## aqueous half-reaction [Mn(OH)4(H2O)2]⁻ + H⁺ + e⁻ ⇌ [Mn(OH)3(H2O)]⁻ + 2 H2O
ωB97M-V/C-PCM//B3LYP-D4 with no outer waters results
remark: the same calculation in ωB97M-V/SMD missed its lab check; a structure keeps a stray imaginary mode
standard reduction potential vs SHE: 0.48 V

## aqueous half-reaction [Co(C3H4N2)(H2O)5]³⁺ + e⁻ ⇌ [Co(C3H4N2)(H2O)5]²⁺, ligand, in any protonation state: imidazole
r2SCAN-D4/SMD//B3LYP-D4 with 12 explicit outer waters results
remark: the method's mean absolute error on like measurements is 0.30 V; a ligand is largely a radical, so the oxidation state is only formal; a species may have a lower form
standard reduction potential vs SHE: 1.95 V

## aqueous half-reaction [TiO(OH)3]⁻ + H2O + H⁺ + e⁻ ⇌ [Ti(OH)4(H2O)]⁻
PBE0-D3(BJ)/SMD//B3LYP-D4 with no outer waters results
remark: the same calculation in ωB97M-V/SMD missed its lab check; the method's mean absolute error on like measurements is 0.38 V
standard reduction potential vs SHE: -0.96 V

## aqueous half-reaction [CeF3(H2O)5]⁺ + e⁻ ⇌ [CeF3(H2O)3] + 2 H2O
PBE0-D3(BJ)/SMD//B3LYP-D4 with no outer waters and a literature proton hydration energy results
remark: the same calculation in ωB97M-V/SMD missed its lab check; the method's mean absolute error on like measurements is 0.38 V
standard reduction potential vs SHE: 1.11 V